With PET-OMAD-S (machine-learned potential), we obtain for SnSi11 in Cm (-1.5% uniaxial strain along [001]) an energy relative to the unstrained cell of 1.877 meV/atom and a uniaxial stress, positive in tension of -1.896 GPa.